Calculated properties

crystal	symmetry	theory	lowest optical phonon at the zone centre (negative if imaginary) [cm⁻¹]
In4AlPSb4	Imm2, orthorhombic	MACE-MPA-0 (machine-learned potential)	37.41
WMoCrC3	P3m1, trigonal	MACE-MPA-0 (machine-learned potential)	122.0